Simulation summary

unsupported (001) nanosheet comprising 6 cationic layers of orthorhombic Pca21-HfO2, polar axis c, at -3% biaxial strain, with 1 × (OH⁻ added on the positive face and H⁺ added on the negative face) per 25 Å² cell
functional: r2SCAN+rVV10
remark: not checked against measurements
interplanar spacing of cation planes 1 and 2, indexed from the surface the polarization points toward: 2.499 angstrom
interplanar spacing of cation planes 2 and 3, indexed from the surface the polarization points toward: 2.569 angstrom
interplanar spacing of cation planes 3 and 4, indexed from the surface the polarization points toward: 2.567 angstrom
interplanar spacing of cation planes 4 and 5, indexed from the surface the polarization points toward: 2.581 angstrom
interplanar spacing of cation planes 5 and 6, indexed from the surface the polarization points toward: 2.556 angstrom